DFT results

When FeI4 [No. 121] is calculated with rVV10, the bulk modulus is 16 GPa.
When Co4RuNb [No. 216] (+1.5% biaxial strain in the (111) plane) is calculated with PBEsol, the calculated bandgap is 0.00 eV.
We ran PBEsol on ZrAg2Ba2Se4S [No. 8] and found that its volume per atom is 25.3 Å3/atom.
When BeCd5S5Se [No. 8] is calculated with PET-OMat-S+D3(BJ) (machine-learned potential), the formation energy is -0.68 eV per atom.